DFT results

RuPt8 [I4/mmm]
functional: r2SCAN
absorption of a small sphere in water (400 to 700 nm): 10 μm²/μm³
absorption of a small sphere in water (700 to 1350 nm): 2.1 μm²/μm³

Ba2CaAg3Sb4 [P-4m2]
functional: r2SCAN+rVV10
absorption of a small sphere in water (400 to 700 nm): 12 μm²/μm³
absorption of a small sphere in water (700 to 1350 nm): 11 μm²/μm³

PdIr3Se8 [C2/m]
functional: r2SCAN+rVV10
absorption of a small sphere in water (400 to 700 nm): 17 μm²/μm³
absorption of a small sphere in water (700 to 1350 nm): 6.6 μm²/μm³

ScRuSi2 [Pnma]
functional: r2SCAN
absorption of a small sphere in water (400 to 700 nm): 11 μm²/μm³
absorption of a small sphere in water (700 to 1350 nm): 4.7 μm²/μm³

La2MgIn5 [I4/mmm]
functional: r2SCAN
absorption of a small sphere in water (400 to 700 nm): 19 μm²/μm³
absorption of a small sphere in water (700 to 1350 nm): 2.8 μm²/μm³

La2Pt4In3Si [P-4m2]
functional: r2SCAN
absorption of a small sphere in water (400 to 700 nm): 23 μm²/μm³
absorption of a small sphere in water (700 to 1350 nm): 6.4 μm²/μm³

antifluorite Be2B [Fm-3m]
functional: r2SCAN
absorption of a small sphere in water (400 to 700 nm): 13 μm²/μm³
absorption of a small sphere in water (700 to 1350 nm): 0.68 μm²/μm³

CaPd6Ga4 [P-6m2]
functional: r2SCAN
absorption of a small sphere in water (400 to 700 nm): 19 μm²/μm³
absorption of a small sphere in water (700 to 1350 nm): 5.0 μm²/μm³

Sc12Ni6P [Im-3]
functional: r2SCAN
absorption of a small sphere in water (400 to 700 nm): 16 μm²/μm³
absorption of a small sphere in water (700 to 1350 nm): 5.8 μm²/μm³

Mg2Cu5Zn [P4/mmm]
functional: r2SCAN
absorption of a small sphere in water (400 to 700 nm): 27 μm²/μm³
absorption of a small sphere in water (700 to 1350 nm): 0.59 μm²/μm³

Sr2RuPt3Ge4 [P-4m2]
functional: r2SCAN
absorption of a small sphere in water (400 to 700 nm): 23 μm²/μm³
absorption of a small sphere in water (700 to 1350 nm): 5.0 μm²/μm³

CaBi(AsO4)2 [I-4]
functional: r2SCAN
absorption of a small sphere in water (400 to 700 nm): 7.8 μm²/μm³
absorption of a small sphere in water (700 to 1350 nm): 14 μm²/μm³

CaZrAl4 [F-43m]
functional: r2SCAN
absorption of a small sphere in water (400 to 700 nm): 9.8 μm²/μm³
absorption of a small sphere in water (700 to 1350 nm): 4.5 μm²/μm³

TbCd3 [Cmcm]
functional: r2SCAN
absorption of a small sphere in water (400 to 700 nm): 20 μm²/μm³
absorption of a small sphere in water (700 to 1350 nm): 5.1 μm²/μm³

ZrRhIrZn [F-43m]
functional: r2SCAN
absorption of a small sphere in water (400 to 700 nm): 14 μm²/μm³
absorption of a small sphere in water (700 to 1350 nm): 4.1 μm²/μm³

Pd2PtGa8 [C2/m]
functional: r2SCAN
absorption of a small sphere in water (400 to 700 nm): 12 μm²/μm³
absorption of a small sphere in water (700 to 1350 nm): 3.0 μm²/μm³

Zr4IrBi2 [I4/mcm]
functional: r2SCAN
absorption of a small sphere in water (400 to 700 nm): 13 μm²/μm³
absorption of a small sphere in water (700 to 1350 nm): 4.7 μm²/μm³

CaBe2Ge2-type SrPt2As2
functional: r2SCAN
absorption of a small sphere in water (400 to 700 nm): 25 μm²/μm³
absorption of a small sphere in water (700 to 1350 nm): 6.4 μm²/μm³

Sc2Ru5GaB2 [P4/mbm]
functional: r2SCAN
absorption of a small sphere in water (400 to 700 nm): 13 μm²/μm³
absorption of a small sphere in water (700 to 1350 nm): 6.8 μm²/μm³

Zr4RhPd [P4/mmm]
functional: r2SCAN
absorption of a small sphere in water (400 to 700 nm): 14 μm²/μm³
absorption of a small sphere in water (700 to 1350 nm): 4.3 μm²/μm³

MnTeO2 [R-3m]
functional: r2SCAN+U
absorption of a small sphere in water (400 to 700 nm): 36 μm²/μm³
absorption of a small sphere in water (700 to 1350 nm): 5.6 μm²/μm³

HfZrSi2 [Amm2]
functional: r2SCAN
absorption of a small sphere in water (400 to 700 nm): 14 μm²/μm³
absorption of a small sphere in water (700 to 1350 nm): 5.4 μm²/μm³

CaNiRuGa2 [I-4m2]
functional: r2SCAN
absorption of a small sphere in water (400 to 700 nm): 19 μm²/μm³
absorption of a small sphere in water (700 to 1350 nm): 4.9 μm²/μm³

ScZrCu6 [Pmm2]
functional: r2SCAN
absorption of a small sphere in water (400 to 700 nm): 18 μm²/μm³
absorption of a small sphere in water (700 to 1350 nm): 5.8 μm²/μm³